DD-PBE0 on HSE06 geometries predicts that Tc on Al's site in wurtzite AlN (P63mc) (charge +1, spin 1/2, about Cs symmetry, nucleus: Al with 4 N at 1.89 to 1.91 Å, 3.22 Å from the atom with the most spin) has a ²⁷Al CQ of -1.60 MHz and a spin density integrated over the atom's Voronoi cell of 0.005 electrons.
r2SCAN on HSE06 geometries gives the (Ga_Al–Hf_Al) defect complex in α-Al2O3 (R-3c, rhombohedral) (charge 0, spin 1/2, about C3 symmetry, nucleus: Al with 6 O at 1.80 to 2.00 Å, 2.91 Å from the atom with the most spin, mean of 3 alike) (remark: this charge is never the stable one) a ²⁷Al CQ of -4.06 MHz and a spin density integrated over the atom's Voronoi cell of -0.001 electrons.